Computed values

alpha-quartz SiO2 (P3221), Mg on Si's site next to interstitial H, charge -1, C1 symmetry, local vibrational mode: the 3rd highest of 3, mostly of atoms other than the defect's H, in a phonon gap by DFT (r2SCAN) (remark: its lab check passed, but had no case like this) => harmonic wavenumber 925 1/cm, harmonic frequency calculated in the 72-atom host supercell with one k-point 912 1/cm
H-terminated Si(001)-(2×1), band of the wag of BH2 bonded to two Ge (one mode per cell) at the reacting site after the step BH3(g) + H* → BH2* + H2(g) (at a surface Ge atom next to Ge), supercell cross-section 2.4 nm² by rev-vdW-DF2 (remark: the product may have lower forms) => harmonic wavenumber 750 1/cm